When monoclinic Mn₄FeO₈ [#12] is calculated with r2SCAN+U, the VBM offset between the two spin channels is 1.02 eV and the E_CBM(opposite spin) − E_CBM is 0.92 eV.
We ran r2SCAN on monoclinic Ba₂YTaO₆ [#12] and found that its electron effective mass along the b axis is 0.58 m_e, its me* along c is 0.61 m_e and its effective mass of electrons normal to the (100) plane is 1.2 m_e.
When tetragonal ScTaSn [#129] is calculated with r2SCAN, the optical dielectric constant (real part, 633 nm) is 1.5 and the Im(ε) at 633 nm is 23.
When tetragonal Fe₄Pt₅Ag [#123] is calculated with r2SCAN, the dNN(Fe–Pt) is 2.63 angstrom and the closest Ag–Ag contact distance is 2.75 angstrom.